r2SCAN+rVV10 gives GaAsSeS₃ in P1 (at 300 K) a lattice thermal conductivity of 4.1 W/(m K), an isotopically pure lattice thermal conductivity of 4.1 W/(m K), a lattice thermal conductivity in 100 nm grains of 2.7 W/(m K), a lattice thermal diffusivity of 2.6 mm²/s, an isochoric heat capacity of 1.54 MJ/(m³ K) and a heat capacity weighted anharmonic linewidth percent of frequency of 1.1.

r2SCAN+U predicts that Mn2GeO4 in Pnma (at 300 K) has a frequency below which heat is carried in 100 nm grains (50%) of 72 cm-1 and a frequency below which heat is carried in 100 nm grains (90%) of 176 cm-1.

r2SCAN and HSE06 predicts that GaMnCuS₃ in Cm has a highest polar longitudinal frequency of 398 cm-1.

r2SCAN + SOC gives SbSeI in Pnma (remark: The undoped crystal's own electrons and holes change the coefficient by 10 μV/K or more up to 10¹⁸ per cm³ at 900 K, and the second set's often at heavier doping and lower temperature too. Those values hang on the gap, and on giving electrons and holes the same relaxation time. r2SCAN usually makes a gap too narrow. HSE06 gives these bands a gap of 1.81 eV) a undoped conductivity over relaxation time (a, 900 K) of 0.00067 ×10¹⁸ per Ω m s, a undoped conductivity over relaxation time (b, 900 K) of 0.0039 ×10¹⁸ per Ω m s and a undoped conductivity over relaxation time (c, 900 K) of 0.0016 ×10¹⁸ per Ω m s.